Calculated properties

Formula & Symmetry & Functional & Magnetocrystalline anisotropy per volume (positive for an easy axis) [MJ/m³] & Orbital moment of the most magnetic element [μB] & Poisson's ratio (Hill average) & Longitudinal speed of sound in a polycrystal [km/s] & Transverse speed of sound in a polycrystal [km/s] & Elastic Debye temperature [K] \\
\hline
SnCo$_2$Fe & No. 123 & GGA-PBEsol & -0.913 & 0.076 & 0.333 & 5.250 & 2.627 & 374.2 \\
AlRh$_2$Fe & No. 123 & GGA-PBEsol & 0.119 & 0.047 & 0.309 & 6.132 & 3.227 & 456.4 \\